Calculated properties

According to DFT-r2SCAN, SrGa₄ (space group I4/mmm) has an average DOS within approximately ±0.4 eV of the Fermi level of 0.217 states/eV per atom. At the r²SCAN+D3(BJ) level, an atomically thin sheet of GaS (space group P6₃mc) (3 layers) shows a valence band maximum below the vacuum level of 6.00 eV. As measured, GaS (P63/mmc) has an ionisation energy of 6.5 eV. According to DFT-PBEsol, the (010) surface of TaNbW2O8 (space group Cmm2) (7.0 Å film) has an average DOS within approximately ±0.2 eV of the Fermi level of 0.490 states/eV per atom. At the DFT-r2SCAN level, the (010) surface of Ca2CuO3 (space group Immm) (7.6 Å film) shows a valence band maximum below the vacuum level of 4.16 eV. At the BLYP level, a (110) slab of MnCoPdNi (space group Pmm2) (4.2 Å film) shows a net spin moment of 1.65 Bohr magnetons per atom. According to PBE0@PBE, an atomically thin sheet of CdBiO₂Cl has a calculated largest spacing between adjacent energy levels near the Fermi level of 5.070 eV and a calculated highest occupied to lowest unoccupied eigenvalue gap of 5.070 eV. At the DFT-PBE level, an atomically thin sheet of 2H-WSSe (2 layers) (remark: doubtful) shows a valence band maximum below the vacuum level of 4.31 eV. At the DFT-PBEsol level, a (001) slab of NaCl-type SnAs (8.6 Å film) shows a surface energy of 0.48 J/m². At the DFT-PBEsol level, a (100) slab of AgAl₄ (space group C2/m) (12.3 Å film) shows a mean nearest-neighbour distance of 2.812 angstrom, a film thickness measured between the outermost atomic centers of 11.63 angstrom and a separation of the closest pair of atoms of 2.799 angstrom. According to DFT-PBE, TiO₂ (space group Pnma) has a lattice parameter along the a axis of 5.983 angstrom, a lattice parameter b of 3.775 angstrom, a c-axis length of 9.064 angstrom, a density of 2.591 g/cm^3, a mean nearest-neighbour distance of 1.843 angstrom and a separation of the closest pair of atoms of 1.787 angstrom. In experiments on TiO2 (rutile, P42/mnm), the density is 4.26 g/cm³ (specific gravity). At the rev-vdW-DF2 level, W₄As₄I₃Br (space group Pm) shows an average DOS within approximately ±0.4 eV of the Fermi level of 0.485 states/eV per atom and an excess enthalpy over a mechanical mixture of Pm WAsI and Pm WAsBr of -7.345 meV/atom. According to vdW-DF-cx, the neutral v_Sb defect in paraelectric SbSI (24-atom cell, from the pure elements) (remark: doubtful: it includes the strain energy of another functional's geometry) has an E_f of 2.66 eV. According to DFT-r2SCAN, HfZr (space group P3̄m1) (remark: doubtful: it includes the strain energy of another functional's geometry) has a formation energy per atom of 0.02 eV atom⁻¹. At the DFT-r2SCAN level, the neutral Hᵢ defect in β-Ge₃N₄ (space group P6₃/m) (28-atom cell, N-rich) (remark: doubtful: it includes the strain energy of another functional's geometry) shows an E_f of 2.49 eV. According to DFT (LDA), Al7BN8 (space group P3m1) (remark: doubtful: it includes the strain energy of another functional's geometry) has an excess enthalpy over a mechanical mixture of P63mc AlN and P63mc BN of 107.1 meV/atom. According to DFT-PBE, NiCuZn₂ (space group Pmmm) (under -2.4% of biaxial strain in the (010) plane ({001} on the underlying tetragonal axes)) has an average DOS within approximately ±0.4 eV of the Fermi level of 0.389 states/eV per atom.